Calculated properties

When CaAlAs (space group I4/mmm) is calculated with DFT-r2SCAN, the volume is 21 Å³ per atom.